Computed values

Crystal & Symmetry & Method & Result \\
\hline
filled skutterudite EuOs4Sb12 & - & r²SCAN+rVV10 & magnetic moment on the europium atom 6.85 μ_B; magnetic moment on the osmium atom -0.13 μ_B \\
Mn2VBr6 & C2/m, monoclinic & r²SCAN+U+rVV10 shifted to the HSE06 gap & photon energy at which the direct absorption coefficient reaches 1 μm⁻¹ 3.89 eV; computed absorption edge offset above E_g 0.34 eV; photon energy at which the direct absorption coefficient reaches 10 μm⁻¹ 5.57 eV; direct absorption coefficient at 589 nm 0.00 per μm; η_max of an ideal 0.5 μm thick solar cell (direct transitions only) 0.2 % \\
Ni3Pt & P4/mmm & HSE06 & computed bandgap 0.00 eV \\
Sc14ZrNb & Amm2 & r2SCAN & 3d-projected electron count per Sc site in the occupied bands 1.8; band center ε_3d − E_F of occupied Sc states -0.90 eV; 4d-projected electron count per Zr site in the occupied bands 3.3; band center ε_4d − E_F of occupied Zr states -0.93 eV; 4d-projected electron count per Nb site in the occupied bands 4.7; band center ε_4d − E_F of occupied Nb states -1.14 eV \\